## Hf₂Ge₃SiN₈ (space group Cm), Sb on the Ge site (3-fold site), substituted fraction x = 1/6
BLYP results
remark: doubtful: it includes the strain energy of another functional's geometry
ΔE_sub: 1.59 eV

## YPd₂Si (101̄0) (space group P6₃/mmc), 11.0-Å-thick slab
DFT-r2SCAN results
specific surface energy: 1.73 J m⁻²

## YZrBi (space group I4/mmm), Pb on the Bi site, substituted fraction x = 1/10
vdW-DF3-opt2 results
density of states N(E) averaged over approximately E_F ± 0.4 eV: 0.990 states/eV per atom

## LaCoGa₆ (space group P4/mmm), neutral missing Ga atom (next to 2 Co and 3 Ga), 32-atom supercell
DFT-HSE06 results
density of states N(E) averaged over approximately E_F ± 0.4 eV: 0.324 states/eV per atom

## ScBiO₄ (001) (space group P2/c), 10.6-Å-thick slab
DFT-PBEsol results
electron affinity: 6.39 eV

## Sr2CuGaO3S (space group P4/nmm)
DFT-HSE06 results
remark: doubtful: it includes the strain energy of another functional's geometry
ΔH_f: -2.09 eV/atom

## Mg8PdAu2 (space group Immm), Li substituting for Mg (next to 2 Au, 8 Mg and 2 Pd), 1 in 32
DFT-r2SCAN results
lattice parameter a: 4.475 Å
lattice parameter b: 7.392 Å
cell length c: 12.62 Å
average nearest-neighbor distance at the 12-coordinate dopant site: 2.941 Å
change in average atomic volume: -0.435 %

## Mg₄ZrZn₅ (110) (space group P4/mmm), 4.5-Å-thick slab
DFT-r2SCAN results
remark: doubtful
density of states N(E) averaged over approximately E_F ± 0.2 eV: 0.516 states/eV per atom